Calculated properties

substitutional P at the Al site 2.1 Å below the Al/Ru-terminated RuAl(110) surface by RPBE on rescaled rev-vdW-DF2 geometries (remark: the same calculation in rev-vdW-DF2 missed its lab check on pure metals) → P-on-Al defect formation energy E_f (chemical potentials: gas-phase PH3 − 3/2 H2 for P, elemental solid for Al) 0.05 eV, segregation energy relative to the equivalent site 4.2 Å below the surface (negative if this site is favored) -0.01 eV
Ti(cyclo[CCHCHCHCH])Cl3 adsorbed on Si-terminated TiSi(210) (axes b < c < a) by rev-vdW-DF2 (remark: a bond is so stretched that an adsorbate may be little more than its pieces) → nearest-neighbour Ti_ads–Si_surf distance 2.46 Å, shortest bond from adsorbate Ti to surface Ti 2.94 Å, nearest-neighbour C_ads–Si_surf distance 1.91 Å, nearest-neighbour C_ads–Ti_surf distance 2.35 Å, nearest-neighbour Cl_ads–Ti_surf distance 2.48 Å, d_max(C-C) within the adsorbate 1.45 Å
monoclinic hafnium dioxide [P2_1/c], nickel in an interstitial position, charge +3, spin 1/2, about C1 symmetry, nucleus: O with 4 Hf at 2.15 to 2.34 Å and 1 Ni at 2.42 Å, 2.42 Å from the atom with the most spin by HSE06 → isotropic hyperfine interaction with the oxygen-17 nucleus -28.3 MHz, ¹⁷O anisotropic HFCC A_aniso (A∥ = A_iso + 2A_aniso) -14.8 MHz, nuclear quadrupole coupling constant of ¹⁷O -2.99 MHz, ηQ 0.58, net spin within the atom's Voronoi cell 0.083 electrons, Ns↑ − Ns↓ in the atom's PAW sphere 0.004 electrons
zinc-blende GaAs [F-43m], interstitial Ru, charge +2 by r²SCAN → average partial charge from Bader analysis of 4 gallium atoms 2.6 Å away from the defect center 0.67 e, average partial charge from Bader analysis of 6 arsenic atoms 2.8 Å away from the defect center -0.66 e, average partial charge from Bader analysis of 5 gallium atoms 4.7 Å away from the defect center 0.67 e
alpha-quartz SiO2 [P3221], Ge on Si's site next to Ge on Si's site, charge -1, spin 1/2, about C1 symmetry, nucleus: Si with 4 O at 1.58 to 1.63 Å, 3.2 Å from the atom with the most spin by DD-PBE0 on HSE06 geometries (remark: this charge is never the stable one; the isotropic part lacks core polarization) → isotropic hyperfine interaction with the ²⁹Si nucleus -17.9 MHz, ²⁹Si anisotropic hyperfine parameter b (with A∥ = a + 2b) -1.01 MHz
gas-phase dissociation TiCpH2⁻ → TiCpH⁻ + H by ωB97M-V//ωB97X-D3(BJ) (remark: not checked against measurements; a ground state's spin is unsure) → E_diss at 0 K 3.23 eV
the aqueous cleavage of the Si-N bond of Si(NHSiH3)2F-NHSiH3 (a cluster model of silicon nitride) by water (helped by H2SO4), 3 further explicit waters, etchant at 1 mol/L, its parts already together, associative path by PBE0-D3(BJ)/SMD//B3LYP-D4 (remark: this method missed its lab check) → ΔG‡ of TS4 measured from the separated reactants at 25 °C (step with 2 H transfers) 29.7 kJ mol⁻¹, free energy ΔG of the fourth reaction intermediate referenced to infinitely separated reactants (adduct, 25 °C) 13.9 kJ mol⁻¹, Gibbs free energy of the fifth intermediate (adduct) relative to the separated reactants at 25 °C 5.5 kJ mol⁻¹, relative Gibbs energy of transition state 5 (Si–O scission, 25 °C, separated reactants = 0) 30.3 kJ mol⁻¹, free energy of the sixth intermediate, an adduct, with respect to the isolated reactants at 25 °C 9.2 kJ mol⁻¹, ΔG(INT7) vs. separated reactants (adduct, 25 °C) -3.6 kJ mol⁻¹
melt-quenched amorphous InGaZnO4 (quench rate 270 K/ps), H atom (neighbours Ga at 1.65 Å (which has 3 O), In at 2.05 Å (5 O); nearest O at 2.69 and 2.79 Å) at an O vacancy holding two H (charge +2; as one H on metal and a hydroxyl; the missing O was bonded to 1 In, 1 Ga and 2 Zn; nearest metals Ga at 1.8 Å, In at 2.1 Å, Zn at 2.4 Å, Zn at 2.5 Å and In at 3.5 Å) by r²SCAN (remark: such values missed their lab check, which had only other elements; a learned potential made the glass) → electric quadrupole coupling constant C_Q of the ²H nucleus 0.074 MHz, asymmetry parameter η of the electric field gradient tensor 0.11
a free-standing (10-10) film of 6 cation layers cut from wurtzite (P63mc) ZnO, 2×1 cell, with 1 × (3 O replaced by 2 N) on each face per 34 Å² cell by PBEsol on r2SCAN+rVV10 geometries (remark: not checked against measurements) → surface energy (mean of both faces, relative to the crystal and free NH3 and H2O at 0 K) 2.75 J m-2, energy relative to the bulk wurtzite (P63mc) phase and free NH3 and H2O at 0 K 479.6 meV per cation, E_sub per 2 N replacing 3 O (bare film reference, NH3 source, H2O by-product, negative if favorable) 3.659 eV, vacuum-level difference ΔE_vac between the two sides (absolute value) 0.01 eV
pristine Ru(0001), reaction Ru(cymene)(chd) → C16H21Ru* + H* (by C-H scission; Ru(cymene)(chd) = (1,3-cyclohexadiene)(p-cymene)ruthenium) at a full inhibitor layer of butanethiol (bound by BuSH → C4H9S* + ½ H2; 5.7 per nm²), less one molecule per cell,, 1.57 nm² cell, gas at 10 Pa by transition-state theory on optB88-vdW//r2SCAN+rVV10 (remark: not checked against measurements; an unconfirmed saddle; assumes that the H is carried off; with estimated vibrations) → log10 of the net rate per site in s⁻¹ at 150 °C, ignoring competing reactions -4.9, log10 of the net rate per site in s⁻¹ at 250 °C, ignoring competing reactions -4.6, log10 of the net rate per site in s⁻¹ at 350 °C, ignoring competing reactions -4.2
Ti(N(CH3)2) adsorbate on Al3Ti(110) with Al termination by rev-vdW-DF2 (remark: the program warned about an electronic state) → shortest bond from adsorbate Ti to surface Ti 2.49 Å, nearest-neighbour Ti_ads–Al_surf distance 2.75 Å, nearest-neighbour N_ads–Al_surf distance 2.01 Å, intramolecular Ti–N bond length of the adsorbed species 2.10 Å, length of the longest C-N bond within the adsorbed species 1.47 Å, intramolecular Ti–C bond length of the adsorbed species 2.59 Å
MgO (magnesia), pair made of a nitrogen-on-oxygen substitution and the magnesium vacancy, in its lowest form at each charge by HSE06 (remark: the supercell may bias an open shell's anisotropy; not checked against measurements) → ΔEf (q = -1, EF = E_VBM) at a hydrostatic volume change ΔV/V0 = -1.5% 77 meV, ΔEf (q = -1, EF = E_VBM) at a hydrostatic volume change ΔV/V0 = +1.5% -82 meV, change in defect formation energy at -2% biaxial strain in the (001) plane, most favorable orientation, charge state -1, Fermi level at the VBM 21 meV, change in defect formation energy at +2% biaxial strain in the (001) plane, most favorable orientation, charge state -1, Fermi level at the VBM -268 meV, formation energy at -1% strain under [110] uniaxial stress relative to the unstrained crystal, charge state -1, energetically most favourable orientation, Fermi level at the valence band maximum -22 meV, formation energy at +1% strain under [110] uniaxial stress relative to the unstrained crystal, charge state -1, energetically most favourable orientation, Fermi level at the valence band maximum -137 meV